First-principles data

Compound	Symmetry	Method	Result	expt.
cubic Rb$_{3}$AsTe$_{4}$	#217	r²SCAN+rVV10	net magnetic moment 0.00 μB per atom	-
rhombohedral manganese titanate	#161	PBE+U	static dielectric constant 30.2	MnTiO3 (R-3): static permittivity = 20.4 (ceramic, at microwave frequency)
rhombohedral SrTiB$_{2}$O$_{6}$	#148	r²SCANh	volume 11.2 Å³ per atom	-
orthorhombic sodium tellurate	#60	DFT-r2SCAN	density 4.34 g/cm³; energy above competing phases -22 meV/atom; cohesive energy 3.81 eV/atom	density = 4.28 g/cm³ (orthorhombic, measured density)